{"formula": "InAlP2 (P-4m2) with Be on 6.25% of the In sites (6.8×10²⁰ cm⁻³)", "case": "ordered alloy, periodic array of neutral dopants, at the undoped r2SCAN lattice, no spin-orbit coupling", "xc": "HSE06 on r²SCAN geometries", "remark": "not checked against measurements", "M_rms·V_cell for dopant scattering of holes (q = 0.55 Å⁻¹, states 0.19 eV from Ev) [eV Å³]": 23}
{"formula": "GaAlAs2 (P-4m2) doped with magnesium to 3.4×10²⁰ cm⁻³ (3.12% of the gallium sites)", "case": "chemically ordered alloy, periodic neutral impurities, r2SCAN lattice of the undoped host, spin-orbit coupling neglected", "xc": "LAK on r²SCAN geometries", "remark": "not checked against measurements", "M_rms·V_cell for dopant scattering of holes (q = 0.48 Å⁻¹, states 0.17 eV from Ev) [eV Å³]": 36}
{"formula": "GaP (F-43m) with Be on 3.12% of the Ga sites (7.7×10²⁰ cm⁻³)", "case": "periodic array of neutral dopants, at the undoped r2SCAN lattice, no spin-orbit coupling", "xc": "TASK on r²SCAN geometries", "remark": "not checked against measurements", "M_rms·V_cell for dopant scattering of holes (q = 0.58 Å⁻¹, states 0.27 eV from Ev) [eV Å³]": 23}
{"formula": "AlSb (F-43m) with Zn on 3.12% of the Al sites (5.4×10²⁰ cm⁻³)", "case": "periodic array of neutral dopants, at the undoped r2SCAN+rVV10 lattice, no spin-orbit coupling", "xc": "TASK on r²SCAN geometries", "remark": "not checked against measurements", "M_rms·V_cell for dopant scattering of holes (q = 0.51 Å⁻¹, states 0.21 eV from Ev) [eV Å³]": 71}
{"formula": "γ-InSe:Zn (R3m) with 6.25% of In replaced by Zn (1.1 × 10^21 cm^-3)", "case": "no SOC, bulk layered, periodic neutral dopants at the undoped r2SCAN+rVV10 lattice constants, 3m site beside 3 Se and 1 In, lower half of the layer in z", "xc": "TASK on r²SCAN+rVV10 geometries", "remark": "not checked against measurements; another form is close in energy, and other methods may prefer it", "M_rms·V_cell for dopant scattering of holes (q = 0.37 Å⁻¹, states 0.61 eV from Ev) [eV Å³]": 240}
{"formula": "R3m γ-InSe with 2% Cd_In (Cd concentration 3.4×10²⁰ cm⁻³)", "case": "bulk layered, fixed cell of the undoped crystal (r2SCAN+rVV10), periodic neutral dopants, upper-half site (along z) with 3 Se and 1 In nearest neighbors, 3m site, SOC excluded", "xc": "LAK on r²SCAN+rVV10 geometries", "remark": "not checked against measurements; another form is close in energy, and other methods may prefer it", "M_rms·V_cell for dopant scattering of holes (q = 0.62 Å⁻¹, states 0.27 eV from Ev) [eV Å³]": 110}
{"formula": "beryllium-doped GaSb (F-43m) with a dopant concentration of 5.5×10²⁰ atoms/cm³ (3.12% of the gallium replaced)", "case": "non-SOC calculation, ordered array of charge-neutral dopants, undoped r2SCAN+rVV10 cell parameters", "xc": "r²SCAN", "remark": "not checked against measurements", "M_rms·V_cell for dopant scattering of holes (q = 0.52 Å⁻¹, states 0.30 eV from Ev) [eV Å³]": 24}
{"formula": "copper-doped CdTe (F-43m) with a dopant concentration of 4.5×10²⁰ atoms/cm³ (3.12% of the cadmium replaced)", "case": "non-SOC calculation, ordered array of charge-neutral dopants, undoped r2SCAN+rVV10 cell parameters", "xc": "LAK on r²SCAN geometries", "remark": "not checked against measurements", "M_rms·V_cell for dopant scattering of holes (q = 0.48 Å⁻¹, states 0.18 eV from Ev) [eV Å³]": 130}
{"formula": "Zn-substituted SiGe (F-43m, Si-site dopant fraction 6.25%, dopant concentration 1.5×10²¹ cm⁻³)", "case": "chemically ordered alloy, periodic neutral impurities, r2SCAN lattice of the undoped host, spin-orbit coupling neglected", "xc": "TASK on r²SCAN geometries", "remark": "not checked against measurements", "M_rms·V_cell for dopant scattering of holes (q = 0.80 Å⁻¹, states 0.36 eV from Ev) [eV Å³]": 190}
{"formula": "BP (F-43m) with Be on 6.25% of the B sites (2.7×10²¹ cm⁻³)", "case": "periodic array of neutral dopants, at the undoped r2SCAN lattice, no spin-orbit coupling", "xc": "LAK on r²SCAN geometries", "remark": "not checked against measurements", "M_rms·V_cell for dopant scattering of holes (q = 0.98 Å⁻¹, states 0.48 eV from Ev) [eV Å³]": 84}
{"formula": "Be-substituted BAs (F-43m, B-site dopant fraction 6.25%, dopant concentration 2.3×10²¹ cm⁻³)", "case": "periodic neutral impurities, r2SCAN lattice of the undoped host, spin-orbit coupling neglected", "xc": "LAK on r²SCAN geometries", "remark": "not checked against measurements", "M_rms·V_cell for dopant scattering of holes (q = 0.93 Å⁻¹, states 0.52 eV from Ev) [eV Å³]": 79}
{"formula": "GaAlAs2 (P-4m2) doped with cadmium to 6.8×10²⁰ cm⁻³ (6.25% of the aluminum sites)", "case": "chemically ordered alloy, periodic neutral impurities, r2SCAN lattice of the undoped host, spin-orbit coupling neglected", "xc": "HSE06 on r²SCAN geometries", "remark": "not checked against measurements", "M_rms·V_cell for dopant scattering of holes (q = 0.55 Å⁻¹, states 0.21 eV from Ev) [eV Å³]": 4}
{"formula": "carbon-doped AlSb (F-43m) with a dopant concentration of 2.7×10²⁰ atoms/cm³ (1.56% of the antimony replaced)", "case": "non-SOC calculation, ordered array of charge-neutral dopants, undoped r2SCAN+rVV10 cell parameters", "xc": "r²SCAN", "remark": "not checked against measurements", "M_rms·V_cell for dopant scattering of holes (q = 0.44 Å⁻¹, states 0.16 eV from Ev) [eV Å³]": 13}